Relaxed structures from a DFT study of a free-standing 1.73 nm thick (010) film of ZrSi2 (Cmcm); 11 atomic layers, both faces Si-terminated and cut 2.14 Å above the next Zr layer

They can include metastable forms, forms that only their symmetry keeps from distorting, and reference structures, such as a clean host or a free molecule. Many lattices were held, and may come from another functional.

A film (10 Si and 4 Zr atoms), relaxed in PBEsol:
14
Lattice="3.664 0 0 0 3.689 0 0 0 29.9" pbc="T T F"
Si 2.748 0 7.644
Si 0.916 1.844 7.659
Zr 2.748 1.844 9.846
Si 0.916 0 10.448
Si 2.748 0 12.082
Zr 0.916 1.844 12.835
Si 0.916 0 14.946
Si 2.748 1.844 14.954
Zr 2.748 0 17.065
Si 0.916 1.844 17.818
Si 2.748 1.844 19.452
Zr 0.916 0 20.054
Si 2.748 0 22.241
Si 0.916 1.844 22.256

A film (10 Si and 4 Zr atoms), relaxed in r2SCAN:
14
Lattice="3.664 0 0 0 3.689 0 0 0 29.9" pbc="T T F"
Si 2.748 0 7.482
Si 0.916 1.844 7.482
Zr 2.748 1.844 9.719
Si 0.916 0 10.399
Si 2.748 0 11.979
Zr 0.916 1.844 12.804
Si 0.916 0 14.947
Si 2.748 1.844 14.953
Zr 2.748 0 17.096
Si 0.916 1.844 17.921
Si 2.748 1.844 19.501
Zr 0.916 0 20.181
Si 2.748 0 22.418
Si 0.916 1.844 22.418
